Calculations on TiNbSe4 (P2/m) with r2SCAN+D3(BJ) yield a N(E) within ~0.2 eV of E_F of 0.461 states/eV per atom.
Calculations on Sc₃CoAl₃Ge₂ (P6̄2m) (biaxially strained by +1% in the (101̄0) plane) with SevenNet-l3i5 (machine-learned potential) yield a lowest optical-branch frequency at the BZ center (negative for an imaginary mode) of 118.2 cm-1.